amorphous In-Ga-Zn-O (In:Ga:Zn = 4:2:3), In atom (neighbours O at 2.07, 2.12, 2.13, 2.16 and 2.34 Å; nearest metal Zn at 3.11 Å; 5.35 Å from the defect) at an O vacancy holding one H (charge 0; as H on metal; the missing O was bonded to 3 In; nearest metals In at 2.1 Å, In at 2.2 Å, In at 2.3 Å, Ga at 3.0 Å and Zn at 3.4 Å) by HSE06 on r2SCAN geometries (remark: not checked against measurements; a learned potential made the glass; it may ionize in a larger cell; this method's Ga and In couplings were 30 to 70% too small in two measured radicals; the isotropic part lacks core polarization; this form is never the stable one in HSE06) -> isotropic ¹¹⁵In hyperfine coupling 107 MHz, principal ¹¹⁵In hyperfine value (smallest in size) 106 MHz, principal ¹¹⁵In hyperfine value (middle in size) 107 MHz, principal ¹¹⁵In hyperfine value (largest in size) 109 MHz